Calculated properties

* double perovskite Sr2InReO6: r2SCAN meta-GGA shear modulus 68 GPa, Young's modulus 179 GPa
* triclinic Ba8BiRh7F40 in P-1: r2SCAN meta-GGA shear modulus 25 GPa, Young's modulus 61 GPa
* Bi2W3O10(TeO3)2 in C2/c: r2SCAN meta-GGA shear modulus 41 GPa, Young's modulus 100 GPa
* Tm2Te5 in Cmcm: r2SCAN+rVV10 shear modulus 26 GPa, Young's modulus 67 GPa
* orthorhombic Y4SnS2 in Cmcm: r2SCAN meta-GGA shear modulus 40 GPa, Young's modulus 104 GPa
* orthorhombic TaW3BeB3 in Pmm2: r2SCAN meta-GGA shear modulus 221 GPa, Young's modulus 540 GPa
* orthorhombic Ag2SnSe2S in Cmc21: r2SCAN+rVV10 shear modulus 11 GPa, Young's modulus 31 GPa
* monoclinic Ti2NbC2 in C2/c: r2SCAN meta-GGA shear modulus 129 GPa, Young's modulus 317 GPa
* LaCu in Pnma: r2SCAN meta-GGA shear modulus 13 GPa, Young's modulus 36 GPa
* rhombohedral ScTi2N2 in R-3m: r2SCAN meta-GGA shear modulus 103 GPa, Young's modulus 263 GPa
* orthorhombic Zn2GaO2N in Cmc21: r2SCAN meta-GGA shear modulus 60 GPa, Young's modulus 161 GPa
* rutile ruthenia: DFT (PBEsol) shear modulus 97 GPa, Young's modulus 262 GPa
* triclinic Cu2Mo3Se4 in P-1: r2SCAN meta-GGA shear modulus 25 GPa, Young's modulus 66 GPa
* monoclinic CaNb4O8 in Cm: r2SCAN meta-GGA shear modulus 98 GPa, Young's modulus 249 GPa
* orthorhombic Hf2ZrN4 in Pnma: r2SCAN+rVV10 shear modulus 110 GPa, Young's modulus 283 GPa
* Cu2ZrSn in P63/mmc: r2SCAN meta-GGA shear modulus 55 GPa, Young's modulus 144 GPa
* monoclinic arsenious oxide (As2O3) in P21: r2SCAN+D4 shear modulus 16 GPa, Young's modulus 37 GPa; vs experiment: As2O3 (amorphous): shear modulus = 4.5 GPa, Young's modulus = 11.9 GPa
* orthorhombic BaAu2As4 in Fddd: r2SCAN meta-GGA shear modulus 13 GPa, Young's modulus 34 GPa
* cubic In3GaO6 in Ia-3: r2SCAN meta-GGA shear modulus 72 GPa, Young's modulus 190 GPa
* LaCoPO in P4/nmm: r2SCAN meta-GGA shear modulus 58 GPa, Young's modulus 148 GPa
* trigonal AgPbBiTe3 in P3m1: r2SCAN+rVV10 shear modulus 17 GPa, Young's modulus 45 GPa
* triclinic Zr3TiO8 in P1: r2SCAN+rVV10 shear modulus 80 GPa, Young's modulus 213 GPa
* rhombohedral Pd3InSnSe2 in R-3m: r2SCAN+rVV10 shear modulus 24 GPa, Young's modulus 66 GPa
* monoclinic Ag2HgSiSe3S in Cm: r2SCAN meta-GGA shear modulus 12 GPa, Young's modulus 34 GPa